According to r²SCAN, Cu2ZnGeSTe3 (Amm2, #38) (at a pressure of 1.5 GPa) has a distance from S to its farthest first-shell neighbor of 2.416 Å and a volume strain εV of -2.419 %.
At the HSE level, ordered InGaS0.5Te2.5 (Cm, #8) (under biaxial strain of +3% in the (100) plane) shows a distance from S to its farthest first-shell neighbor of 2.603 Å and a strain component in the direction normal to (100) of -0.847 %.